Q: What does r2SCAN+rVV10 give for the reaction RuO4 → RuO3* + O* at a full inhibitor layer of butylphosphonic acid (bound by BuPO3H2 → PC4H10O3* + ½ H2; 5.7 per nm²), less one molecule per cell, on pristine Ru(0001) (1.57 nm² periodic slab model) (remark: not checked against measurements; other bonds change too; the reference layer relaxed to a lower form)?
A: The reaction energy (from the separated reactants to the adsorbed products) is -4.57 eV.

Task: estimate the rev-vdW-DF2 result for *MoI<sub>2</sub> → *MoI + *I over Mo(321) (remark: this method puts whole depositions too far uphill).
Answer: reaction energy (each species adsorbed separately) 0.05 eV

Task: estimate the optB88-vdW//rev-vdW-DF2 result for *C<sub>2</sub>H<sub>2</sub> → *CHC + *H over Ir(111) (remark: not checked against measurements).
Answer: reaction energy (each species adsorbed separately) 0.61 eV

Q: What does rev-vdW-DF2//r2SCAN+rVV10 give for the reaction Zr(NMe2)4 → Zr(NMe2)3* + NMe2* (Zr(NMe2)4 = tetrakis(dimethylamido)zirconium) on pristine Cu(111) (0.88 nm² periodic slab model) (remark: not checked against measurements)?
A: The reaction energy (from the separated reactants to the adsorbed products, with the surface annealed) is -1.24 eV.

Task: estimate the rev-vdW-DF2 result for the reaction CH3CHCH* → CH2CHCH* + H* on Ni-terminated δ-Ni2Si(100) (axes b < a < c) (remark: not checked against measurements).
Answer: reaction energy (each species adsorbed separately) 0.38 eV

Q: What does ωB97M-V//r2SCAN+rVV10 with a CCSD(T) cluster correction give for the reaction O-H* + Si2H6 → O-SiH2(SiH3)* + H2 on amorphous Si<sub>2</sub>N<sub>2</sub>O slab bearing NH<sub>2</sub> (1.7 nm⁻²), OH (3.4 nm⁻²) and NH (3.4 nm⁻²) (1.18 nm² periodic slab model) (remark: not checked against measurements; its edge-sharing tetrahedra may be unusually reactive; one patch of a glass that a learned potential made; the slab has a lower form)?
A: The reaction energy (from the separated reactants to the adsorbed products) is -1.03 eV and the reaction energy (from the separated reactants to the separated products) is -1.05 eV.

Task: estimate the rev-vdW-DF2 result for the reaction CCO* → C2* + O* on W(110) (remark: not checked against measurements).
Answer: reaction energy (each species adsorbed separately) -2.29 eV

Task: estimate the rev-vdW-DF2//r2SCAN+rVV10 result for the etch step *NbO + *F → NbOF(g) (the Nb is an adatom, and takes F from the terrace) on Nb(110) with 7.3 F/nm² on the terrace (in-plane supercell area: 1.23 nm2) (remark: not checked against measurements; its electronic state is in doubt; the open-shell product is less sure).
Answer: reaction energy (to the separated products) 4.61 eV

Task: estimate the r2SCAN+rVV10 result for the reaction N-H* + Hf(MeCp)2Me2 → N-Hf(MeCp)2Me* + CH4 (with that N pulled off the surface in the product's settled form, so that the unit has no bond to the surface; Hf(MeCp)2Me2 = dimethylbis(methylcyclopentadienyl)hafnium) on AlN(0001) with 0.75 ML NH<sub>2</sub> + 0.25 ML NH<sub>3</sub> on the surface Al atoms (1.00 nm² periodic slab model) (remark: not checked against measurements; a product has no bond to the surface, and might desorb; the polar slab has an unscreened field).
Answer: reaction energy (from the separated reactants to the adsorbed products) -0.14 eV, reaction energy (from the separated reactants to the separated products) 0.10 eV, reaction energy (from the separated reactants to the separated products, with the surface annealed) -0.02 eV and desorption energy of the gaseous product 0.24 eV

Task: estimate the r2SCAN+rVV10//rev-vdW-DF2 result for the reaction cyclo[CCCHCHCH]* → CCHCHCHC* on Sc/Si-terminated ScSi(010) (axes c < a < b) (remark: not checked against measurements).
Answer: reaction energy (each species adsorbed separately) 0.57 eV

Q: What does RPBE//rev-vdW-DF2 give for the loss of one H atom from adsorbed CH<sub>3</sub>C(CH)CH<sub>3</sub> to the Al/Co-terminated CoAl(110) surface, leaving CH<sub>3</sub>C(C)CH<sub>3</sub>* and H* (remark: not checked against measurements)?
A: The reaction energy (each species adsorbed separately) is -0.67 eV.

Q: What does rev-vdW-DF2 give for AlFI<sub>2</sub>* dissociation to AlI<sub>2</sub>* + F* on the (110) face of the γ phase of TiAl, Al-terminated (remark: this method puts whole depositions too far uphill)?
A: The reaction energy (each species adsorbed separately) is 0.31 eV.

Task: estimate the rev-vdW-DF2 result for splitting of chemisorbed CH<sub>3</sub>CCH<sub>2</sub> into adsorbed CH<sub>3</sub>CCH and a hydrogen adatom on Al-terminated θ-CuAl<sub>2</sub>(001) (remark: not checked against measurements).
Answer: reaction energy (each species adsorbed separately) 0.56 eV

Task: estimate the r2SCAN+rVV10//rev-vdW-DF2 result for the reaction cyclo[CCCH2CH2CHCHCH2CH]* → cyclo[CCCH2CHCHCHCH2CH]* + H* on Rh(211) (remark: not checked against measurements; the slab's lower magnetic state isn't used).
Answer: reaction energy (each species adsorbed separately) -0.09 eV

Task: estimate the RPBE//rev-vdW-DF2 result for the reaction Ir(acac)* → Ir(CH3C(O)CHC(CH2)O)* + H* on Al/Ir-terminated IrAl(110) (acac: acetylacetonate) (remark: this method puts whole depositions too far uphill).
Answer: reaction energy (each species adsorbed separately) -0.23 eV

Q: What does PBE0-D3(BJ) on r2SCAN+rVV10 geometries give for the reaction Ti-O + H2O → Ti-OH + H-O of one molecule with one Ti-O bond in amorphous-phase TiSi<sub>2</sub>O<sub>6</sub> (lowest obtained in a survey of bonds of the same type) (remark: the same calculation in r2SCAN+rVV10 missed its lab check on reaction energies; a learned potential made the glass; the search is unsure in glasses with a metal)?
A: The reaction energy (from the free gas and the empty glass, negative if favourable) is -1.56 eV.

Q: What does RPBE//rev-vdW-DF2 give for the loss of one Cl atom from adsorbed AlCl<sub>2</sub> to the Al/Rh-terminated RhAl(110) surface, leaving AlCl* and Cl* (remark: this method puts whole depositions too far uphill)?
A: The reaction energy (each species adsorbed separately) is 0.03 eV.

Task: estimate the r2SCAN+rVV10//rev-vdW-DF2 result for the bond scission of adsorbed CH<sub>3</sub>NCH<sub>2</sub> that gives CH<sub>3</sub>N* and CH<sub>2</sub>* on the Si-terminated (111) surface of CoSi<sub>2</sub> (remark: not checked against measurements).
Answer: reaction energy (each species adsorbed separately) 0.24 eV

Q: What does rev-vdW-DF2 give for the reaction CH3NH* → CH3N* + H* on Al-terminated Al3Ti(110) (remark: not checked against measurements)?
A: The reaction energy (each species adsorbed separately) is -0.14 eV.

Q: What does RPBE//rev-vdW-DF2 give for the reaction SiHF3* → SiF3* + H* on Si-terminated Mo3Si(110) (remark: not checked against measurements)?
A: The reaction energy (each species adsorbed separately) is -0.06 eV.

Q: What does HSE06-D3(BJ)//r2SCAN+rVV10 give for the reaction [C2H3O2]* + Ru(acac)3 → acac* + [C2H3O2]Ru(acac)2 (Ru(acac)3 = tris(acetylacetonato)ruthenium) at a full inhibitor layer of acetic acid (bound by AcOH + OH* → C2H3O2* + H2O; 0.7 per nm²) on SiOCH, modeled as methylated amorphous SiO<sub>2</sub> with 2.8 Si-CH<sub>3</sub> and 1.4 OH per nm² (1.45 nm² periodic slab model) (remark: not checked against measurements; one patch of a glass that a learned potential made; the by-product is still bonded; the slab may have a lower form)?
A: The reaction energy (from the separated reactants to an intermediate that still holds the by-product) is 0.42 eV.

Q: What does rev-vdW-DF2 give for the reaction CNH2* → CNH* + H* on Al-terminated Al3Ta(110) (remark: not checked against measurements)?
A: The reaction energy (each species adsorbed separately) is 0.33 eV.

Q: What does r2SCAN+rVV10 give for the reaction Si-H* + HfCpCl3 → Si-Cl* + HfH(C5H5)Cl2 (HfCpCl3 = trichloro(cyclopentadienyl)hafnium) on Si(100)-(2×1), with one H on each dimer atom (1.18 nm² cell) (remark: not checked against measurements)?
A: The reaction energy (from the separated reactants to the adsorbed products) is 0.50 eV, the reaction energy (from the separated reactants to the separated products) is 1.08 eV and the desorption energy of the gaseous product is 0.58 eV.

Q: What does RPBE//rev-vdW-DF2 give for TaF₅* + SiI₃* → TaF₄* + SiFI₃* on TaSi₂(101̄2) (Si termination) (remark: this method puts whole depositions too far uphill)?
A: The reaction energy (each species adsorbed separately) is 0.31 eV.